Simulation summary

tetragonal zinc telluride ZnTe (P42/mnm, tetragonal) (+4.5% [110]/[001] shear strain) was studied in GGA-PBEsol, where its median optical excitation energy equals 4.212 eV, its strain energy equals 3.407 meV atom⁻¹ and its shear stress equals 0.830 GPa.